Compound; Symmetry; Case; Theory; Remark; Result
Ba2AlTaO6; Fm-3m, no. 225; -; MACE-MPA-0+D3(BJ) (machine-learned potential); -; V/N 13 A^3/atom
SrRu2SiP; I4mm, no. 107; -; PBEsol+DMFT; -; "max. long-lived d moment (PM state) 0.057 Bohr magnetons; highest instantaneous on-site magnetic moment of the d electrons 1.405 Bohr magnetons; quasiparticle mass enhancement factor m*/m_b 1.091"
MgAuSb; P63/mmc, no. 194; -; PBEsol; -; calculated bandgap 0.0 eV
HfZrMoTiO8; P222; +1.6% uniaxial strain along [010]; HSE06; -; magnetic moment per atom 0.2 μ_B/atom
MnFe5Ni; R3m; -; MEAM (force field); -; V/N 12 A^3/atom
CsMnBiCl6; P312, no. 149; -; r2SCAN; -; highest spin moment of any atom 4.533 Bohr magnetons
Cd2HfZrN4; P2/m, no. 10; constrained to the Mg2HfZrN4 lattice; TASK; doubtful; CBM effective mass 0.93 mₑ
Ru4Fe2NiAl7; C2/m, no. 12; -; PBEsol; -; "density of states within about 0.4 eV of the Fermi energy 0.584 states/eV per atom; spin polarisation in the vicinity of the Fermi level -51.98 %; G_H 104.0 GPa; VRH Young's modulus 264.5 GPa; highest spin moment of any atom 1.380 Bohr magnetons; polycrystalline Poisson's ratio ν (Hill average) 0.272"
CoIn2Ni2; I4mm, no. 107; -; PET-OMat-S (machine-learned potential); -; "elastic stiffness coefficient c44 67.47 GPa; polycrystalline Poisson's ratio ν (Hill average) 0.366"
ordered Al0.8Ga0.2N; I-4m2, no. 119; -; HSE06; -; calculated bandgap 4.5 eV
MgCd3SeTe3; P3m1, no. 156; (0001) plane strained biaxially by -3.6%; LDA; -; "ΔE vs. the undeformed cell 22.11 meV/atom; mean in-plane normal stress in the tension-positive convention -2.925 GPa"
CsRb3P2F10; Pmm2, no. 25; -; PBEsol; -; "lowest q = 0 optical phonon frequency ν_opt (minus sign if imaginary) 38.03 cm-1; ε_∞ (isotropic average) 2.207; orientationally averaged refractive index in the long-wavelength limit 1.486"